Computed values

ordered Sc0.75In0.25N [No. 47] by DFT (PBE) -> energy relative to the Fmmm order -2.042 meV/atom
TlGaSeTe [P4/mbm] by WC (remark: doubtful: it includes the strain energy of another functional's geometry) -> energy relative to the Fmmm order -4.174 meV/atom
intermetallic In2Ga [No. 69], Fmm2 site ordering by SevenNet-0 (machine-learned potential) -> energy relative to the Fmmm order 0.001 meV/atom
ordered TiSi0.75Ge0.25 [No. 47] by DFT (PBEsol) (remark: doubtful: it includes the strain energy of another functional's geometry) -> energy relative to the Fmmm order -2.539 meV/atom